Computed values

| crystal | space group | method | volume [Å³ per atom] |
|---|---|---|---|
| Ac2CdO4 | Fmmm | HSE06 | 16.8 |
| PbSrO2 | P4/mmm | r2SCAN | 17.4 |